First-principles data

Crystal & Space group & System & Functional & Remark & Result \\
\hline
Ta2MoRh & No. 123 & - & PET-OMat-S (machine-learned potential) & - & volume per atom 16.5 Å^3/atom \\
KRbPdO2 & C2/m & - & HSE06 & without LO-TO splitting & highest-frequency Γ mode without LO–TO splitting 542 cm⁻¹ \\
PdPt2Sb2 & R-3m & +1% uniaxial strain along [1-100] & PET-OMat-S (machine-learned potential) & - & strain energy Es 0.289 meV per atom; longitudinal stress in uniaxial tension (+) or compression (−) 0.445 GPa \\
AlB2-type titanium diboride & - & -1.5% [11-20] uniaxial strain & PBEsol+DMFT & - & maximum long-time d-shell magnetic moment in the paramagnetic phase 0.049 Bohr magnetons; instantaneous d-shell moment (maximum over sites) 1.553 Bohr magnetons; ratio of the quasiparticle effective mass to the band mass 1.086 \\